r²SCAN predicts that NaSb(CO3)(SO4) (P21) has a closest C–O contact distance of 1.21 Å, a closest S–O contact distance of 1.45 Å, a closest Sb–O contact distance of 2.03 Å and a closest Na–O contact distance of 2.23 Å.
r²SCAN gives Sc3Hf4TiN8 (R-3m) a principal component of the electric field gradient at the scandium site of 0.11 ×10²¹ V/m², a scandium electric field gradient (EFG) asymmetry parameter of 0.53, a size of the Sc NMR quadrupolar coupling C_Q of 0.592 MHz, a highest zero-field quadrupole resonance frequency of the Sc nuclei of 0.123 MHz, a principal component of the electric field gradient at the titanium site of 0.40 ×10²¹ V/m² and a titanium electric field gradient (EFG) asymmetry parameter of 0.00.
r²SCAN gives SrZnOS (P6_3mc) a m_e* in the ab plane of 0.23 m₀ and a m_e*[001] of 0.51 m₀.
r2SCAN shifted to the HSE06 gap gives K3RhO4 (P-1) a refractive index n (λ → ∞) of 1.98, a high-frequency dielectric constant ε_∞ of 3.90, a refractive index n (λ = 589 nm) of 2.16, an optical birefringence (λ → ∞) of 0.188, a birefringence Δn at 589 nm of 0.355 and a photon energy at which the direct absorption coefficient reaches 1 μm⁻¹ of 2.40 eV.